PBEsol run on SnSi2CGe2 in Imm2 finished: electronic density of states near the Fermi level (within about 0.4 eV) = 0.208 states/eV per atom
PBEsol run on CoPd in P-6m2, 1 + 1 superlattice finished: crystallographic density Dx = 10.77 g/cm3, average distance from each atom to its closest neighbor = 2.593 Å, lattice constant a = 2.652 Å, lattice constant c = 4.186 Å, Co–neighbour distance averaged over the 12 closest atoms = 2.623 Å, Pd–neighbour distance averaged over the 12 closest atoms = 2.623 Å
AM05 run on Bi2ScFeO6 in R3, (2+2) SL finished: cell volume per atom = 13 Å^3/atom
PBEsol run on hcp hafnium finished: ρ0λ along c = 11.30 10⁻¹⁶ Ω m²
r²SCAN run on TaS2 (tantalum disulfide), freestanding sheet finished: work function φ = 6.0 eV
HSE06 run on Cd2PCl, freestanding sheet, bilayer, one layer rotated by 180°, Cd directly above Cd (remark: doubtful) finished: E_vac − E_CBM = 4.5 eV
AM05 run on Hf2Ti2CN in P2, (2+2) SL finished: cell volume per atom = 14 Å^3/atom
MACE-MPA-0+D3(BJ) (machine-learned potential) run on RbO in Immm finished: formation enthalpy = -1.2 eV atom⁻¹ [measured: formation enthalpy -472 kJ/mol for Rb2O2 (298 K)]